First-principles data

Calculations on orthorhombic Sn2Al2PtIrY3 in Amm2 with r2SCAN yield a shortest Ir–Al distance of 2.59 Å, a shortest Y–Ir distance of 2.68 Å, a shortest Pt–Al distance of 2.74 Å and a shortest Pt–Sn distance of 2.80 Å.

With r2SCAN, we obtain for monoclinic Al2Au4Zr3 in C2/m a magnetic moment of 0.00 Bohr magnetons per atom.

With r2SCAN+rVV10, we obtain for monoclinic ScLiKBr5 in C2/c a 3p-projected electron count per K site in the occupied bands of 6.0, a mean energy of the filled potassium 3p states measured from the valence band edge of -11.80 eV, a 3d-projected electron count per Sc site in the occupied bands of 1.5, a 4p-projected electron count per Br site in the occupied bands of 5.6 and a mean energy of the filled bromine 4p states measured from the valence band edge of -1.25 eV.

With r2SCAN, we obtain for monoclinic V2PuNa3Se6 in C2/m an average electron effective mass of 13.00 m0.

With r2SCAN, we obtain for monoclinic Sn2PtNiLa in P21/m an absorptive part of the interband relative permittivity at 3 eV of 11 and an absorptive part of the interband relative permittivity at 5 eV of 8.1.

With r2SCAN, we obtain for Pd6ZnAl5 in Immm a shortest Pd–Al distance of 2.62 Å and a shortest Pd–Zn distance of 2.66 Å.

With r2SCAN, we obtain for orthorhombic In4PdNiSr2 in Amm2 a calculated energy band gap of 0.00 eV.

With r2SCAN, we obtain for rhombohedral RhIn3Na3O8 in R-3m an atomic volume of 12.8 Å3/atom.

Calculations on FeCoGa in P-3m1 with r2SCAN (remark: metallic, and in good metals electrons carry most of the heat) yield a K/G of 3.24, a P-wave velocity VP of 5.08 km s⁻¹, a shear wave velocity of 2.38 km s⁻¹, an average sound speed v_avg of 2.68 km s⁻¹, a θD of 348 K and a lower limit of lattice thermal conductivity of 1.0 W/m-K.

With r2SCAN, we obtain for tetragonal Pd4CaAs2 in P42/mnm a real part of the dielectric function at 633 nm of -6.8 and an ε2 at 633 nm of 15.

Calculations on triclinic C12H14Cl8N2Sb2 in P-1 with r2SCAN+rVV10 yield a Sb quadrupolar coupling magnitude of 187 MHz and a highest zero-field quadrupole resonance frequency of the Sb nuclei of 55.8 MHz.

Calculations on rhombohedral HgPbF6 in R-3 with r2SCAN yield an electron effective mass in the ab plane of 0.55 m0 and an effective electron mass in the c direction of 0.48 m0.